First-principles data

* BaBeGe2Te6 (P1): hybrid DFT (HSE06) calculated Eg (direct) 1.46 eV
* NaHfReH₆ (sodium hafnium rhenium hydride) (P3m1, No. 156): DFT (r2SCAN) ρ_calc 6.93 g cm⁻³, signed distance to the hull of all other phases (positive above) 123 meV per atom, E_coh per atom 3.45 eV atom⁻¹
* Cs₃CuC₄ (cesium copper carbide) (R3̄m, No. 166): DD-r2SCANH with spin-orbit coupling excess of the smallest direct bandgap over the fundamental bandgap at the DD-r2SCANH level 0.03 eV
* Sr₇Mn₂O₁₁ (strontium manganese oxide) (I4/mmm, No. 139): DFT (r2SCAN) ρ_calc 5.26 g cm⁻³, signed distance to the hull of all other phases (positive above) 28 meV per atom, E_coh per atom 5.32 eV atom⁻¹